Within r2SCAN+rVV10 on rescaled r2SCAN geometries, a Cl interstitial (Cl_i) in HfC (Fm-3m) (Cl takes a site of C and pushes that atom out, under 1 bar of Cl2, if no compound forms) (remark: not checked against measurements) is found to have a common logarithm of the equilibrium Cl-to-host atom ratio in solid solution at 100 °C of -59.4, a common logarithm of the equilibrium Cl-to-host atom ratio in solid solution at 400 °C of -34.6 and a common logarithm of the equilibrium Cl-to-host atom ratio in solid solution at 800 °C of -23.0. Within r2SCAN+rVV10 on rescaled r2SCAN geometries, the bound vacancy–chlorine pair in Au (Fm-3m) (vacancies in equilibrium, under 1 bar each of HCl and H2, if no compound forms) (remark: not checked against measurements) is found to have a common logarithm of the equilibrium Cl-to-host atom ratio in solid solution at 100 °C of -28.9, a common logarithm of the equilibrium Cl-to-host atom ratio in solid solution at 400 °C of -17.9 and a common logarithm of the equilibrium Cl-to-host atom ratio in solid solution at 800 °C of -12.7. Within r²SCAN, a Cl interstitial (Cl_i) in RhSi (Pnma) (Cl takes a site of Si and pushes that atom out, under 1 bar of Cl2, if no compound forms) (remark: not checked against measurements) is found to have a common logarithm of the equilibrium Cl-to-host atom ratio in solid solution at 100 °C of -72.4, a common logarithm of the equilibrium Cl-to-host atom ratio in solid solution at 400 °C of -42.2 and a common logarithm of the equilibrium Cl-to-host atom ratio in solid solution at 800 °C of -28.1.